- CoIrNi$_6$Ge$_4$Si$_4$ (Pm): PBE average distance between Co and its 10 nearest neighbours 2.526 angstrom, average distance between Ir and its 10 nearest neighbours 2.599 angstrom
- CoNi$_3$Si$_4$ (Pm): PBEsol average distance between Co and its 10 nearest neighbours 2.447 angstrom
- Pt$_3$CoSi$_4$ (P2$_1$/m): PBEsol average distance between Co and its 10 nearest neighbours 2.545 angstrom